{"formula": "bare, unpassivated amorphous InGaZnO4", "case": "surface Ga atom (bonded to 4 O, and to N of the adsorbate; 1.7 Å below the adsorbate-free surface's top heavy atom) beside intact adsorbed HfCp(NMe2)3, coverage 0.86 per nm²", "xc": "r2SCAN ΔSCF on r2SCAN+rVV10 geometries", "remark": "its lab check passed, but had no case like this; one small patch, and a learned potential made the glass", "gallium 2p3/2 core-electron binding energy shift (ΔCEBE) from the same level in the substrate [eV]": -0.19, "initial-state Ga 2p3/2 chemical shift referenced to the substrate signal [eV]": -0.22, "Ga 2p3/2 final-state shift vs. the substrate line [eV]": 0.03}